r²SCAN+rVV10 gives the reaction Ru(EtCp)2 → C14H17Ru* + H* (by C-H scission; Ru(EtCp)2 = bis(ethylcyclopentadienyl)ruthenium) at a full inhibitor layer of 3-hexyne (bound by hexyne → C6H9* + ½ H2; 3.2 per nm²) on bare ruthenium(0001) (in-plane cell area 1.57 nm²) (remark: not checked against measurements; an unconfirmed saddle) a transition-state energy (relative to the separated reactants) of 1.21 eV, an activation barrier (from the adsorbed state) of 1.98 eV and a shift of the transition-state energy by the inhibitor (inhibited less uninhibited surface, each at its best site) of 3.50 eV. PBE0-D3(BJ) on r²SCAN+rVV10 geometries gives the reaction Si-O + H2O → Si-OH + H-O of one molecule with one Si-O bond in hydrogen-free silicon oxycarbide glass with 9 atomic percent carbon (simulated as Si<sub>42</sub>C<sub>10</sub>O<sub>64</sub>) (site selected as typical, Si–O distance 1.63 Å, first shell of 4 O for the attacked Si and 2 Si for the leaving O, Si–O–Si = 134°) (remark: barely checked against measurements; the glass is a bond-switching model; probably about 0.2 eV too low, to judge by coupled cluster on molecules; the attacked bond doesn't fully break) a transition-state energy (relative to the free gas and the empty glass) of 1.36 eV and an activation barrier (from the molecule's lowest state beside the bond) of 1.40 eV.